DFT results

At the DFT-LDA level, hafnium tin carbide (Hf$_{4}$SnC$_{3}$) (P6$_{3}$/mmc) shows an electronic density of states near the Fermi level (within about 0.4 eV) of 0.242 states/eV per atom.
According to DFT (PBEsol), V2SnO6 (P-31m) (spins alternating (0001) planes) has an electronic density of states near the Fermi level (within about 0.4 eV) of 0.481 states/eV per atom, a maximum site-projected spin moment of 0.626 μ_B and an energy relative to the ferromagnetically initialized configuration of 3.90 meV per V atom.
According to AM05, V3WCo4Ge4 (Pm) has an electronic density of states near the Fermi level (within about 0.4 eV) of 0.887 states/eV per atom.
At the DFT (PBEsol) level, Pt$_{6}$Mn$_{5}$Ru intermetallic (C2/m) (remark: not the ground state) shows an electronic density of states near the Fermi level (within about 0.4 eV) of 1.066 states/eV per atom, a degree of spin polarisation around E$_{F}$ of 26.53 % and a maximum site-projected spin moment of 3.441 μ_B.
At the DFT (PBEsol) level, chromium palladium telluride (CrPd$_{5}$Te) (P4/mmm) shows an electronic density of states near the Fermi level (within about 0.4 eV) of 0.790 states/eV per atom and a maximum site-projected spin moment of 3.212 μ_B.
At the MS1 level, Ni$_{5}$S$_{5}$O$_{3}$ (Cm) shows an electronic density of states near the Fermi level (within about 0.4 eV) of 0.509 states/eV per atom.
According to OFR2, Sn$_{4}$SSe$_{6}$Te (P3m1) has an electronic density of states near the Fermi level (within about 0.4 eV) of 0.147 states/eV per atom.
At the mBEEF level, Ti2Pt3S4Se6 (P3m1) (at 4 GPa) shows an electronic density of states near the Fermi level (within about 0.4 eV) of 0.306 states/eV per atom.
According to DFT (PBEsol), CoSeS (Pmn21) (spins alternating (110) planes) has an electronic density of states near the Fermi level (within about 0.4 eV) of 0.745 states/eV per atom, a maximum site-projected spin moment of 0.000 μ_B and an E − E(FM start) of 1.27 meV per Co atom.
According to DFT (PBEsol), LaTeO (Cmce) ((001) plane strained biaxially by +0.5%) has an electronic density of states near the Fermi level (within about 0.4 eV) of 0.224 states/eV per atom, a strain energy E$_{s}$ of 0.414 meV/atom and an average in-plane stress (tensile positive) of 0.620 GPa.
At the HSE06 hybrid DFT level, Sc$_{6}$CuTeSe (P-6) shows an electronic density of states near the Fermi level (within about 0.4 eV) of 0.702 states/eV per atom.
According to HSE06 hybrid DFT, Hf$_{9}$Ni$_{11}$ intermetallic (I4/m) has an electronic density of states near the Fermi level (within about 0.4 eV) of 0.428 states/eV per atom.